LAK on r2SCAN geometries gives an In atom (bonded to 6 O; 3.61 Å from the defect) at interstitial H (charge -1; as H on metal; nearest metals Ga at 1.8 Å, In at 1.9 Å, In at 3.0 Å, In at 3.6 Å and In at 3.7 Å) in amorphous In-Ga oxide (In:Ga = 1:1) (remark: such values missed their lab check, which had only other elements; a learned potential made the glass; usually not the lowest form at this charge; includes a lasting rearrangement of the glass) a nuclear quadrupole interaction constant C_Q(¹¹⁵In) of 238 MHz. LAK on r2SCAN geometries predicts that an In atom (bonded to 6 O; to 5 O without the defect; 2.82 Å from the defect) at interstitial H (charge +1; as a hydroxyl; nearest metals In at 2.7 Å, Zn at 2.7 Å, In at 2.8 Å, In at 2.9 Å and In at 3.2 Å) in amorphous indium-zinc oxide (5:1 In:Zn) (remark: such values missed their lab check, which had only other elements; a learned potential made the glass; includes a lasting rearrangement of the glass) has a nuclear quadrupole interaction constant C_Q(¹¹⁵In) of 339 MHz. HSE06 on r2SCAN geometries predicts that an In atom (bonded to 6 O; 3.40 Å from the defect) at an O vacancy holding two H (charge +2; as one H on metal and a hydroxyl; the missing O was bonded to 2 In and 1 Ga; nearest metals Ga at 1.9 Å, In at 2.2 Å, In at 2.2 Å, In at 3.4 Å and In at 3.7 Å) in amorphous indium-gallium oxide (2:1 In:Ga) (remark: such values missed their lab check, which had only other elements; a learned potential made the glass; the sign means little, as η is near 1) has a nuclear quadrupole interaction constant C_Q(¹¹⁵In) of 326 MHz. LAK on r2SCAN geometries gives an In atom (bonded to 5 O; to 6 O without the defect; 2.28 Å from the defect) at an O vacancy (charge +2; the missing O was bonded to 2 In and 1 Zn; nearest metals Zn at 2.2 Å, In at 2.3 Å, In at 2.9 Å, Ga at 3.0 Å and In at 3.6 Å) in amorphous In-Ga-Zn oxide (In:Ga:Zn = 10:1:1) (remark: such values missed their lab check, which had only other elements; a learned potential made the glass) a nuclear quadrupole interaction constant C_Q(¹¹⁵In) of -217 MHz. LAK on r2SCAN geometries gives an In atom (bonded to 4 O and 1 H; to 5 O without the defect; 1.98 Å from the defect) at an O vacancy holding one H (charge -1; as H on metal; the missing O was bonded to 1 In, 1 Ga and 1 Zn; nearest metals Ga at 1.7 Å, Zn at 1.7 Å, In at 2.4 Å, Ga at 2.6 Å and In at 2.9 Å) in amorphous InGaZnO4 (remark: such values missed their lab check, which had only other elements; a learned potential made the glass; it may ionize in a larger cell; metals trap two of the electrons, and in HSE06 such forms are almost never as stable as charge +1) a nuclear quadrupole interaction constant C_Q(¹¹⁵In) of -259 MHz. LAK on r2SCAN geometries predicts that an In atom (neighbours O at 2.10, 2.12, 2.18, 2.21, 2.24 and 2.27 Å; nearest metal Zn at 3.14 Å; 3.05 Å from the defect) at interstitial H (charge +1; as a hydroxyl; nearest metals In at 2.6 Å, In at 2.7 Å, In at 2.8 Å, Zn at 3.0 Å and In at 3.1 Å) in amorphous indium-zinc oxide (1:1 In:Zn) (remark: such values missed their lab check, which had only other elements; a learned potential made the glass) has a nuclear quadrupole interaction constant C_Q(¹¹⁵In) of 150 MHz and a η (EFG) of 0.49. r2SCAN meta-GGA gives an In atom (bonded to 6 O; 3.80 Å from the defect) at an O vacancy with one H 3.3 Å away (charge -1; as H on metal; the missing O was bonded to 2 In and 2 Zn; the metals nearest to the vacant site are In at 1.6 Å, Zn at 1.8 Å, Zn at 2.0 Å, Zn at 2.3 Å and Zn at 3.6 Å) in amorphous phase of In-Ga-Zn-O with 5:1:6 cation stoichiometry (remark: such values missed their lab check, which had only other elements; a learned potential made the glass; it may ionize in a larger cell; metals trap two of the electrons, and in HSE06 such forms are almost never as stable as charge +1; the sign means little, as η is near 1) a nuclear quadrupole interaction constant C_Q(¹¹⁵In) of 168 MHz and a η (EFG) of 0.96. LAK on r2SCAN geometries gives an In atom (bonded to 6 O; 2.94 Å from the defect) at interstitial H (charge -1; as a hydroxyl; nearest metals Zn at 2.4 Å, In at 2.6 Å, In at 2.7 Å, Zn at 2.8 Å and In at 2.9 Å) in amorphous indium-zinc oxide (2:1 In:Zn) (remark: such values missed their lab check, which had only other elements; a learned potential made the glass; it may ionize in a larger cell; metals trap two of the electrons, and in HSE06 such forms are almost never as stable as charge +1; includes a lasting rearrangement of the glass) a nuclear quadrupole interaction constant C_Q(¹¹⁵In) of -254 MHz. HSE06 on r2SCAN geometries predicts that an In atom (bonded to 6 O at 2.06 to 2.36 Å) in amorphous In-Ga-Zn oxide (In:Ga:Zn = 4:1:1) (defect-free, quenched sample 6) (remark: such values missed their lab check, which had only other elements; a learned potential made the glass) has a nuclear quadrupole interaction constant C_Q(¹¹⁵In) of 102 MHz. HSE06 on r2SCAN geometries gives an In atom (neighbours O at 2.06, 2.19, 2.21 and 2.39 Å; H at 1.77 Å; nearest metal Zn at 3.18 Å; 1.72 Å from the defect) at an O vacancy holding one H (charge +1; as H on metal; the missing O was bonded to 1 In, 1 Ga and 1 Zn; nearest metals In at 1.7 Å, Zn at 2.1 Å, Ga at 2.4 Å, In at 3.2 Å and In at 3.4 Å) in amorphous phase of In-Ga-Zn-O with 2:3:1 cation stoichiometry (remark: such values missed their lab check, which had only other elements; a learned potential made the glass; includes a lasting rearrangement of the glass) a nuclear quadrupole interaction constant C_Q(¹¹⁵In) of -387 MHz and a η (EFG) of 0.49. HSE06 on r2SCAN geometries predicts that an In atom (with a share of the trapped electrons; neighbours O at 2.10, 2.14, 2.21 and 2.22 Å; nearest metal Zn at 3.10 Å; 1.92 Å from the defect) at an O vacancy (charge 0; the missing O was bonded to 3 In; nearest metals In at 1.9 Å, In at 1.9 Å, In at 2.3 Å, Zn at 3.5 Å and Zn at 3.5 Å) in amorphous phase of In-Ga-Zn-O with 3:1:2 cation stoichiometry (remark: such values missed their lab check, which had only other elements; a learned potential made the glass) has a nuclear quadrupole interaction constant C_Q(¹¹⁵In) of 143 MHz and a η (EFG) of 0.46. r2SCAN meta-GGA gives an In atom (with a share of the trapped electrons; neighbours O at 2.11, 2.22 and 2.59 Å; nearest metal Zn at 2.64 Å; 3.1 Å from the defect) at interstitial H (charge -1; as a hydroxyl; nearest metals In at 2.6 Å, In at 2.6 Å, Ga at 2.7 Å, Ga at 2.8 Å and Ga at 3.0 Å) in amorphous phase of In-Ga-Zn-O with 1:2:1 cation stoichiometry (remark: such values missed their lab check, which had only other elements; a learned potential made the glass; metals trap two of the electrons, and in HSE06 such forms are almost never as stable as charge +1; includes a lasting rearrangement of the glass) a nuclear quadrupole interaction constant C_Q(¹¹⁵In) of -527 MHz and a η (EFG) of 0.72. LAK on r2SCAN geometries gives an In atom (bonded to 6 O; to 7 O without the defect; 2.60 Å from the defect) at interstitial H (charge -1; as a hydroxyl; nearest metals In at 2.5 Å, In at 2.5 Å, In at 2.6 Å, In at 2.8 Å and In at 3.2 Å) in amorphous indium-gallium oxide (3:1 In:Ga) (remark: such values missed their lab check, which had only other elements; a learned potential made the glass; metals trap two of the electrons, and in HSE06 such forms are almost never as stable as charge +1; includes a lasting rearrangement of the glass) a nuclear quadrupole interaction constant C_Q(¹¹⁵In) of 149 MHz. r2SCAN meta-GGA predicts that an In atom (bonded to 5 O and 1 H; to 5 O without the defect; 2.01 Å from the defect) at an O vacancy holding one H (charge +1; as H on metal; the missing O was bonded to 2 In, 1 Ga and 1 Zn; nearest metals In at 2.0 Å, In at 2.1 Å, Ga at 2.7 Å, Zn at 2.9 Å and Zn at 3.0 Å) in amorphous phase of In-Ga-Zn-O with 3:2:1 cation stoichiometry (remark: such values missed their lab check, which had only other elements; a learned potential made the glass) has a nuclear quadrupole interaction constant C_Q(¹¹⁵In) of -147 MHz and a η (EFG) of 0.67. HSE06 on r2SCAN geometries gives an In atom (bonded to 5 O; 3.25 Å from the defect) at an O vacancy holding two H (charge +2; as one H on metal and a hydroxyl; the missing O was bonded to 1 In and 3 Zn; nearest metals Zn at 1.7 Å, In at 1.9 Å, Zn at 2.2 Å, Zn at 2.7 Å and In at 3.3 Å) in amorphous indium-zinc oxide (1:2 In:Zn) (remark: such values missed their lab check, which had only other elements; a learned potential made the glass) a nuclear quadrupole interaction constant C_Q(¹¹⁵In) of 307 MHz. r2SCAN meta-GGA gives an In atom (bonded to 5 O at 2.02 to 2.34 Å) in amorphous In-Ga-Zn oxide (In:Ga:Zn = 5:1:3) (defect-free, quenched sample 5) (remark: such values missed their lab check, which had only other elements; a learned potential made the glass) a nuclear quadrupole interaction constant C_Q(¹¹⁵In) of -339 MHz and a η (EFG) of 0.38.